DFT results

When CaF6Pu [#166] is calculated with r2SCAN+U, the saturation magnetic polarisation Js is 0.27 T.
When AuCs2O4Pd [#38] is calculated with r2SCAN, the saturation magnetic polarisation Js is 0.060 T.
We ran r2SCAN+U on FMn2O3 [#74] and found that its saturation magnetic polarisation Js is 1.36 T.
We ran r2SCAN on Al4EuPdSi2 [#123] and found that its saturation magnetic polarisation Js is 0.56 T and its spin polarisation at the Fermi level is 20 %.
When CrLiMnO24P6Ti3 [#146] is calculated with r2SCAN+U, the saturation magnetic polarisation Js is 0.053 T.
We ran r2SCAN on HfZr3Fe8 [R3m] and found that its saturation magnetic polarisation Js is 0.94 T and its spin polarisation at the Fermi level is 2 %.
We ran r2SCAN on Sc10Sn3Te3 [#189] and found that its saturation magnetic polarisation Js is 0.11 T and its spin polarisation at the Fermi level is 27 %.
When Ni15Zn4Zr [#123] is calculated with r2SCAN, the saturation magnetic polarisation Js is 0.30 T and the spin polarisation at the Fermi level is -64 %.
When Cr5Os [#123] is calculated with r2SCAN, the saturation magnetic polarisation Js is 0.26 T and the spin polarisation at the Fermi level is 67 %.
When La5Mg4Cu [P4/mmm] is calculated with r2SCAN, the saturation magnetic polarisation Js is 0.013 T and the spin polarisation at the Fermi level is -5 %.
We ran r2SCAN+U on LiCrAmF6 [P21/c] and found that its saturation magnetic polarisation Js is 0.99 T.
When CuNb2S4 [#156] is calculated with r2SCAN+rVV10, the saturation magnetic polarisation Js is 0.015 T and the spin polarisation at the Fermi level is -14 %.
We ran r2SCAN+rVV10 on AmRbTe2 [#166] and found that its saturation magnetic polarisation Js is 0.45 T and its spin polarisation at the Fermi level is 100 %.
When Li4O5Pa [#87] is calculated with r2SCAN, the saturation magnetic polarisation Js is 0.11 T and the spin polarisation at the Fermi level is -97 %.
We ran r2SCAN+U on NaMgMnCl6 [C2/c] and found that its saturation magnetic polarisation Js is 0.22 T.
We ran r2SCAN on Mn3Ni [#123] and found that its saturation magnetic polarisation Js is 1.03 T and its spin polarisation at the Fermi level is -30 %.
We ran r2SCAN on Ba5Pd2Sb [#140] and found that its saturation magnetic polarisation Js is 0.016 T and its spin polarisation at the Fermi level is 0.0 %.
We ran r2SCAN on V2Ni3Si [P63/mmc] and found that its saturation magnetic polarisation Js is 0.64 T and its spin polarisation at the Fermi level is 2 %.
When Li2PaSc2Se6 [#12] is calculated with r2SCAN, the saturation magnetic polarisation Js is 0.044 T.
When V3WFe2 [Cmmm] is calculated with r2SCAN, the saturation magnetic polarisation Js is 0.22 T and the spin polarisation at the Fermi level is 30 %.
We ran r2SCAN on MnCoAl5 [P4/mmm] and found that its saturation magnetic polarisation Js is 0.39 T and its spin polarisation at the Fermi level is -6 %.
We ran r2SCAN on Co5CrGa4 [#123] and found that its saturation magnetic polarisation Js is 0.41 T and its spin polarisation at the Fermi level is 53 %.
When EuF8Li2Y [#82] is calculated with r2SCAN, the saturation magnetic polarisation Js is 0.48 T.
When MnSe4Ti2 [#12] is calculated with r2SCAN, the saturation magnetic polarisation Js is 0.24 T and the spin polarisation at the Fermi level is -98 %.